Computed values

PbGeCSi in P3m1, -1.2% biaxial strain in the (0001) plane by PET-OMAD-S (machine-learned potential) → elastic strain energy 3.141 meV/atom, mean in-plane normal stress in the tension-positive convention -2.208 GPa